compound	symmetry	system	method	result
BaSiSe3	C2/m	-	vdW-DF3-opt1	electron band mass 0.74 m_0
CuGaSi2O6	R3	-	MS-PBEl	calculated maximum bandgap in the neighbourhood of the Fermi energy 1.059 eV; calculated gap between the highest occupied and lowest unoccupied levels 0.524 eV
Ga2S2Te	I41md	Pd substituting for Ga, 1 in 12	PET-OMat-S (machine-learned potential)	ΔE_sub 2.36 eV
PtPdNi2Ge4	Pm	-	MACE-MPA-0 (machine-learned potential)	atomic volume 15.3 Å^3/atom